formula  symmetry  case  functional  result
Sc3Hf4N8  R-3m  without spin polarization  r2SCAN+rVV10  enthalpy of formation -2.0 eV per atom
ScGeSe3  P-31m  -  DFT-r2SCAN  optical dielectric constant calculated with r2SCAN 7.85
Lu2C  P-3m1  -  DFT-r2SCAN  enthalpy of formation -0.4 eV per atom
W2N3  P63/mmc  (0001) surface, slab: large  DFT-r2SCAN  ΔE_O* (r2SCAN) -1.29 eV
Ni7PdSi8  P-1  (1-11) slab, without spin polarization  DFT-r2SCAN  surface energy per unit area 1.7 J/m^2
CoSn-type iron monostannide  -  -  DFT-r2SCAN  enthalpy of formation 0.1 eV per atom
ErIr2Al3  P6/mmm  -  DFT-r2SCAN  enthalpy of formation -1.0 eV per atom
WAl3  C2/m  -  DFT-r2SCAN  mean atomic volume 15 Å3/atom